SevenNet-0 (machine-learned potential) gives a neutral V<sub>Gd</sub> center (site 2 of 4) in gadolinium pyrogermanate (space group P1, No. 1) (vs. pure elements, 44 atoms/cell) a defect formation enthalpy ΔH<sub>f</sub> of 13.1 eV.